Simulation summary

Compound, Space group, Case, Functional, Result
V3Ga2Sr3O12, No. 230, -, r2SCAN, net magnetic moment μ 0.15 μ_B/atom
PdYSb, No. 186, (10-12) surface, r2SCAN+rVV10, surface energy γ 1.25 J m⁻²
Rh3NaGeO8, No. 166, -, r2SCAN, bulk elastic modulus 56 GPa
Li4Sr2CaGe2N6, Cm, -, r2SCAN, V/N 12.8 Å3/atom
AlZn3CuPt9Ni2, No. 123, (001) surface, r2SCAN, surface energy γ 1.81 J m⁻²
Cr4AlAgTe8, No. 216, -, PBEsol, crystal density 6.26 g/cm^3
InSc3Cu3Ba3O12, No. 23, -, r2SCAN+U, V/N 13.7 Å3/atom
D022 TaNi3, I4/mmm, "(112) surface, no spin", r2SCAN, work function φ 4.93 eV